Computed values

Q: What does at 1064 nm, r2SCAN carried to HSE06's gap by Miller's rule give for monoclinic LiGaSi2N4 [No. 7] (wavelength: 1064)?
A: The maximum phase-matched d_eff at 1064 nm is 0.13 pm/V, the squared phase-matched non-linear coefficient over refractive index cubed at 1064 nm is 0.00 pm²/V², the powder SHG coefficient at 1064 nm is 1.20 pm/V and the largest nonlinear optical coefficient d at 1064 nm with all waves polarised in the same direction is 1.78 pm/V.

Q: What does at 1064 nm, r2SCAN carried to HSE06's gap by Miller's rule give for Ca2BeSi3N6 [P1] (wavelength: 1064)?
A: The maximum phase-matched d_eff at 1064 nm is 1.92 pm/V, the squared phase-matched non-linear coefficient over refractive index cubed at 1064 nm is 0.41 pm²/V², the powder SHG coefficient at 1064 nm is 1.82 pm/V and the largest nonlinear optical coefficient d at 1064 nm with all waves polarised in the same direction is 2.84 pm/V.

Q: What does at 1064 nm, r2SCAN carried to HSE06's gap by Miller's rule give for Pb2(PF6)F3 [P321] (wavelength: 1064)?
A: The maximum phase-matched d_eff at 1064 nm is 0.15 pm/V, the squared phase-matched non-linear coefficient over refractive index cubed at 1064 nm is 0.01 pm²/V², the powder SHG coefficient at 1064 nm is 0.46 pm/V and the largest nonlinear optical coefficient d at 1064 nm with all waves polarised in the same direction is 0.67 pm/V.

Task: estimate the at 1064 nm, r2SCAN carried to HSE06's gap by Miller's rule result for tetragonal Sr2ZnWN4 [No. 82] (wavelength: 1064).
Answer: maximum phase-matched d_eff at 1064 nm 13.23 pm/V, squared phase-matched non-linear coefficient over refractive index cubed at 1064 nm 13.875 pm²/V², powder SHG coefficient at 1064 nm 12.08 pm/V and largest nonlinear optical coefficient d at 1064 nm with all waves polarised in the same direction 16.50 pm/V

Task: estimate the at 1064 nm, r2SCAN carried to HSE06's gap by Miller's rule result for tetragonal Zn3Ga2Si3N8 [No. 81] (wavelength: 1064).
Answer: maximum phase-matched d_eff at 1064 nm 0.00 pm/V, squared phase-matched non-linear coefficient over refractive index cubed at 1064 nm 0.00 pm²/V², powder SHG coefficient at 1064 nm 2.14 pm/V and largest nonlinear optical coefficient d at 1064 nm with all waves polarised in the same direction 2.93 pm/V

Task: estimate the at 1064 nm, r2SCAN carried to HSE06's gap by Miller's rule result for LiAlSi2S6 [Fdd2] (wavelength: 1064).
Answer: maximum phase-matched d_eff at 1064 nm 2.27 pm/V, squared phase-matched non-linear coefficient over refractive index cubed at 1064 nm 0.62 pm²/V², powder SHG coefficient at 1064 nm 3.08 pm/V and largest nonlinear optical coefficient d at 1064 nm with all waves polarised in the same direction 5.49 pm/V